Calculated properties

With HSE12s, we obtain for the (10-10) surface of Mg2NiSi (P63/mmc) (10.6 Å film) a vacuum work function of 3.44 eV.

Calculations on a freestanding sheet of TiCr3Te8 (R-3m) (number of layers: 1) with r2SCAN+rVV10 (remark: doubtful) yield a vacuum work function of 5.45 eV.

Calculations on La2Au2Al(100) surface (P4/mbm) (t_film = 11.8 Å) with DFT-r2SCAN yield a vacuum work function of 2.55 eV.

With DFT-PBEsol, we obtain for Au2InSn(100) surface (Pmmn) (t_film = 6.4 Å) a vacuum work function of 4.35 eV.